First-principles data

MgPtMoO₆ (P2/c, #13)
functional: r2SCAN
mass density: 7.01 g cm⁻³
decomposition energy ΔEd (compound minus competing phases): 65 meV atom⁻¹
cohesion energy: 5.14 eV/atom

SnVF₄ (Pc, #7)
functional: r2SCAN+U+rVV10
ΔHf: -2.7 eV/atom

La₃Co₁₄Ir (P6̄2m, #189)
functional: r2SCAN with spin-orbit coupling, self-consistent
MCA constant K from self-consistent r2SCAN calculations: 3.13 MJ/m³
self-consistent r2SCAN magnetic anisotropy energy per magnetic atom: 0.378 meV

molybdenum oxydichloride (Immm, #71)
functional: r2SCAN+DMFT on the frontier bands at 600 K, paramagnetic
band gap in the paramagnetic state (frontier-band DMFT): 0.0 eV
single-axis long-lived local moment of the paramagnetic phase with the frontier bands treated in DMFT: 0.5 μ_B

Sc2PtAl (P4/mmm)
functional: r2SCAN
net magnetic moment μ: 0.0 Bohr magnetons per atom

Be₄AlO₄N (Imm2, #44)
functional: r2SCAN
mass density: 3.08 g cm⁻³
decomposition energy ΔEd (compound minus competing phases): 112 meV atom⁻¹
cohesion energy: 6.09 eV/atom

Sr₃YFeN₄ (P6̄c2, #188)
functional: r2SCAN
maximum local magnetic moment: 1.49 μ_B
μ_0M_s: 0.17 T
abs(P(EF)): 50 %
energy by which FM order is favored over the best competing order: 8 meV per magnetic atom

Nb₁₅Al₃Sn₂(101̄1) surface (R3̄, #148)
functional: r2SCAN
γ_surf: 2.0 J/m²

FeSbO₃ (R3̄, #148)
functional: r2SCAN+U+rVV10
ΔHf: -1.6 eV/atom

NbWCo₂ (P3̄, #147)
functional: r2SCAN
mass density: 11.66 g cm⁻³
decomposition energy ΔEd (compound minus competing phases): 61 meV atom⁻¹
cohesion energy: 5.97 eV/atom
density of states at the Fermi level: 0.58 per eV per atom

CuFeO(OH)₂F (P2₁/m, #11)
functional: r2SCAN+U+rVV10
maximum local magnetic moment: 3.75 μ_B
μ_0M_s: 0.00 T
energy by which FM order is favored over the best competing order: -74 meV per magnetic atom

manganese(III) fluoride (P2₁2₁2₁, #19)
functional: r2SCAN+U
bulk elastic modulus: 24 GPa

Co₅AsO₈ (C2/m, #12)
functional: r2SCAN+U
mass density: 5.60 g cm⁻³
decomposition energy ΔEd (compound minus competing phases): 31 meV atom⁻¹

CrSbO4 (Pna21)
functional: r2SCAN+U
ΔHf: -2.0 eV/atom

Te4SO4 (P-1), no spin
functional: r2SCAN+rVV10
ΔHf: -0.7 eV/atom

AlO(NO₃) (P2/c, #13)
functional: r2SCAN+rVV10
mass density: 2.77 g cm⁻³
decomposition energy ΔEd (compound minus competing phases): 47 meV atom⁻¹
cohesion energy: 4.80 eV/atom